At the DFT (PBEsol) level, rhombohedral Sc2YInO6 [R3, No. 146] shows a transverse speed of sound in a polycrystal of 3.634 km/s and an elastic Debye temperature of 522.5 K.